When a Cr_i center in MoP (space group P-6m2, no. 187) is calculated with PBEsol on r2SCAN geometries (remark: not checked against measurements), the Cr defect formation energy (reference: elemental bulk Cr) is 4.78 eV. We ran harmonic transition-state theory on RPBE//rev-vdW-DF2 on the reaction Rh(Me-amd)(CO)2* → Rh(CO)2* + Me-amd* on Rh(111) precovered with 10.2 H per nm² (1.57 nm² cell, Me-amd: N,N'-dimethylacetamidinate) (remark: a ligand is bound by another atom than usual; the barrier may be far too high, as the path may not begin at the reactant's lowest pose; DFT didn't follow the whole path; may be too fast, as any rise to the separated fragments isn't counted) and found that its log10 of the rate constant of the forward reaction in s⁻¹ at 200 °C is 7.1, its log10 of the rate constant of the forward reaction in s⁻¹ at 300 °C is 8.0 and its log10 of the rate constant of the forward reaction in s⁻¹ at 400 °C is 8.7. We ran CCSD(T)//ωB97X-D3(BJ) on the gas-phase dissociative electron attachment e⁻ + LaCl2(OSiMe3) → LaCl(OSiMe3) + Cl⁻ (remark: not checked against measurements) and found that its thermodynamic threshold energy at 0 K is 1.72 eV. We ran PBEsol (partly with r2SCAN force constants) + T-matrix and Boltzmann transport on a vanadium dopant on an In site in zinc blende InAs (neutral, 2 unpaired electrons, 1e20 defects/cm³) (remark: the same calculation in r2SCAN missed its lab check; leaves out scattering by the defect's spin or reorientation; the host's gap nearly or wholly closes in this functional) and found that its mean inverse phonon lifetime at 0.5 THz from the defect mass difference alone is 0.023 ns⁻¹, its mean inverse phonon lifetime at 1 THz from the defect mass difference alone is 0.59 ns⁻¹, its mean inverse phonon lifetime at 1.5 THz from the defect mass difference alone is 11 ns⁻¹ and its mean inverse phonon lifetime at 2 THz from the defect mass difference alone is 24 ns⁻¹. When an F atom (bonded to Zn of the surface) of reacted ClF3 (split into ClF2 (on O and Zn) and F (on Zn)) on hydroxylated (0001) slab of wurtzite ZnO (bridging OH: 5.6 nm⁻²) (coverage 0.92 per nm²) is calculated with PBEsol ΔSCF on r2SCAN+rVV10 geometries (remark: not checked against measurements; the slab has an unscreened polarization field; other products may be lower), the ΔBE F 1s vs. gaseous ClF3 reference averaged over 3 F atoms bonded to Cl is -6.41 eV. We ran LAK on r2SCAN geometries on a Zn atom (bonded to 5 O; to 4 O without the defect; 3.20 Å from the defect) at interstitial H (charge -1; as H on metal; nearest metals Ga at 1.6 Å, Ga at 2.7 Å, Zn at 2.8 Å, Zn at 3.0 Å and Ga at 3.0 Å) in amorphous GaZnO_x (Ga/Zn = 2/1) (remark: such values missed their lab check; a learned potential made the glass; usually not the lowest form at this charge; includes a lasting rearrangement of the glass; the sign means little, as η is near 1) and found that its ⁶⁷Zn quadrupole coupling constant (C_Q) is 9.6 MHz. When BAs (space group F-43m, no. 216) (under a constant hydrostatic pressure of 8 GPa, in shear on (111) along [11-2], other stresses relaxed, stress and strain counted from the hydrostatic state) is calculated with DFT-r2SCAN, the volume strain ε_V under 42% applied shear strain is -2.6 %, the volume strain ε_V under 45.5% applied shear strain is -3.0 %, the volume strain ε_V under 49% applied shear strain is -3.3 %, the volume strain ε_V under 52.5% applied shear strain is -3.6 % and the volume strain ε_V under 56% applied shear strain is -4.1 %. When a La_Cu center in CuAl2 (space group I4/mcm, no. 140) is calculated with optB86b-vdW on r2SCAN geometries (remark: not checked against measurements; the whole cell distorts, so it may depend on the cell's size), the dissolution energy of La with elemental bulk La and Cu as reference states is 2.70 eV.